Computed values

Calculations on a neutral Pt vacancy defect (next to 4 Al and 4 Cu) in Pt4Cu3Al3 (P3m1) (30-atom supercell, referenced to the pure elements) with GGA-PBEsol yield a defect formation enthalpy ΔHf of 1.90 eV. Calculations on a neutral In vacancy defect in In2TeS4 (I4/m) (28-atom supercell, referenced to the pure elements) with MACE-MPA-0 (machine-learned potential) yield a defect formation enthalpy ΔHf of 1.66 eV. With HSE, we obtain for neutral N at an interstitial site in Ca3IrSn3 (P-1) (28-atom supercell, referenced to the pure elements) (remark: doubtful: it includes the strain energy of another functional's geometry) a defect formation enthalpy ΔHf of 0.69 eV. Calculations on a neutral vanadium vacancy defect (site 3 of 3) in V3Cr3Mn2 (Pmmm) (32-atom supercell, referenced to the pure elements) with r²SCAN yield a defect formation enthalpy ΔHf of 4.31 eV. Calculations on a neutral Ti-on-Ga antisite (next to 1 Hf and 8 Ti) in HfTi3Ga2 (Pmc21) (24-atom cell, from the pure elements) with HSE (remark: doubtful: it includes the strain energy of another functional's geometry) yield a defect formation enthalpy ΔHf of 2.10 eV. Calculations on a neutral Sn vacancy defect in Mg7InSn2 (I4/mmm) (30-atom supercell, referenced to the pure elements) with rev-vdW-DF2 (remark: doubtful: it includes the strain energy of another functional's geometry) yield a defect formation enthalpy ΔHf of 1.62 eV. With MACE-MPA-0 (machine-learned potential), we obtain for a neutral Rb vacancy defect in Rb2Cd2OSe2 (C2/m) (28-atom supercell, referenced to the pure elements) a defect formation enthalpy ΔHf of 2.17 eV. With r2SCAN+D3(BJ), we obtain for a neutral In-on-Al antisite in In2AlP2As (Cm) (36-atom supercell, referenced to the pure elements) (remark: doubtful: it includes the strain energy of another functional's geometry) a defect formation enthalpy ΔHf of 0.62 eV. Calculations on a neutral In-on-Sc antisite (next to 8 Au, 3 In and 3 Sc) in Sc2Au3In (P-3m1) (36-atom cell, from the pure elements) with MACE-MPA-0 (machine-learned potential) yield a defect formation enthalpy ΔHf of 1.57 eV. Calculations on a neutral P-on-As antisite (site 1 of 4) in In2GaPAs2 (Pm) (24-atom supercell, referenced to the pure elements) with vdW-DF3-opt2 (remark: doubtful: it includes the strain energy of another functional's geometry) yield a defect formation enthalpy ΔHf of -0.10 eV. Calculations on a neutral Sn vacancy (site 2 of 8) in Sn8Si7C (P1) (32-atom cell, from the pure elements) with DFT-LDA (remark: doubtful: it includes the strain energy of another functional's geometry) yield a defect formation enthalpy ΔHf of 1.71 eV. With HSE, we obtain for the neutral O self-interstitial in ZnMnAsO (P4/nmm) (32-atom supercell, referenced to the pure elements) (remark: doubtful: it includes the strain energy of another functional's geometry) a defect formation enthalpy ΔHf of 0.44 eV. Calculations on a neutral Si vacancy defect (next to 4 Ge) in Ge10Si3C3 (P3m1) (48-atom supercell, referenced to the pure elements) with GGA-PBEsol (remark: doubtful: a label or description may not fit the structure that was computed) yield a defect formation enthalpy ΔHf of -0.16 eV. Calculations on a neutral vanadium-on-Ni antisite in V2NiAu (P4/mmm) (32-atom supercell, referenced to the pure elements) with GGA-PBEsol yield a defect formation enthalpy ΔHf of 0.73 eV. With MACE-MPA-0 (machine-learned potential), we obtain for neutral B at an interstitial site in LaRhGa5 (P4/mmm) (28-atom supercell, referenced to the pure elements) a defect formation enthalpy ΔHf of 1.04 eV. With r2SCAN+SOC, we obtain for the neutral Pd self-interstitial in PdAgF4 (P21/c) (24-atom supercell, referenced to the pure elements) (remark: doubtful: it includes the strain energy of another functional's geometry) a defect formation enthalpy ΔHf of 1.24 eV.